PBE gives TiSnPb2O6 (space group Pmm2, No. 25) an a-axis lattice constant of 3.875 angstrom, a unit cell dimension b of 7.746 angstrom, a length of lattice vector c of 4.959 angstrom, a ρ of 7.552 g/cc, an average nearest-neighbor distance of 2.042 angstrom and a shortest bond length from Sn to its first coordination sphere of 1.965 angstrom. PBEsol predicts that HfW5CN5 (space group P3m1, No. 156) has a DOS within ~0.4 eV of EF of 0.456 states/eV per atom. PBEsol gives Mg2TlGaI8 (space group Cmmm) a V/N of 36.7 Å3/atom. PBEsol gives Sn2CoMn (space group Fm-3m, No. 225) (-2.4% (111) biaxial strain) (remark: not the ground state) a magnetic moment per atom of 0.06 μB per atom. SevenNet-l3i5 (machine-learned potential) gives Ga2In2P3Sb (space group Cm, No. 8) a lowest Γ-point phonon frequency excluding acoustic modes (imaginary reported as negative) of 51.99 cm-1. PBE predicts that Al4ZrC4 (space group P-3m1) (-1% uniaxial strain along [1-100]) has a V/N of 11.9 Å3/atom. PBEsol predicts that Ti2NiCN2 (space group P3m1) has a DOS within ~0.2 eV of EF of 0.512 states/eV per atom. PET-MAD-S 1.6 (machine-learned potential) predicts that Ga2B3N3P2 (space group Cm, No. 8) has a V/N of 10.3 Å3/atom.